First-principles data

Crystal & Space group & Functional & Field gradient Vzz (Li) [×10²¹ V/m²] & Field gradient's asymmetry (Li) & Quadrupole coupling size (Li) [MHz] & Highest NQR line (Li) [MHz] & Field gradient Vzz (Cd) [×10²¹ V/m²] & Field gradient's asymmetry (Cd) \\
\hline
CdLiCs2Br5 & #36 & r²SCAN+rVV10 & 0.081 & 0.83 & 0.078 & 0.043 & -7.40 & 0.58 \\